compound & space group & system & functional & result \\
\hline
tetragonal GaZn3 & I4/mmm & - & r2SCAN & formation energy 0.1 eV per atom \\
tetragonal CdRb2F2Br2 & I4/mmm & - & SevenNet-0 (machine-learned potential) & VRH shear modulus G 6.91 GPa; E_Hill 18.25 GPa; stiffness matrix element C11 38.20 GPa; stiffness matrix element C12 21.84 GPa; stiffness matrix element C13 5.79 GPa; stiffness matrix element C33 22.01 GPa \\
monoclinic AlCuSeS & Cc & - & r2SCAN & reciprocal of the direction-averaged inverse hole effective mass 0.604 m0; highest zone-center phonon frequency of the computed cell 430.0 cm⁻¹; ΔE_mix vs. I-42d CuAlSe2 and I-42d CuAlS2 5.233 meV atom⁻¹ \\
KTlAu4Nb2S8 & Pm & - & PBE0 & calculated minimum direct energy gap 2.984 eV \\
orthorhombic InScY2N4 & Cmmm & pressurized to 5 GPa & LDA & calculated bandgap 0.7 eV \\
trigonal V2LiNaS4 & P-3m1 & - & r2SCAN & average volume per atom 15 Å3/atom \\
tetragonal WNbTa2Ge2Si6 & I4mm & - & SevenNet-0 (machine-learned potential) & highest zone-center phonon frequency of the computed cell 305.6 cm⁻¹; ΔE_mix vs. P4mm TaWGeSi3 and P4mm TaNbGeSi3 3.497 meV atom⁻¹ \\
monoclinic ordered Sr1.5Ca0.5Bi3 & C2 & - & r2SCAN & formation energy -0.8 eV per atom \\